DFT results

ThNa2F6(11-20) slab in P-31m, 8.4 Å thick film; GGA-PBEsol; surface energy 0.53 J/m²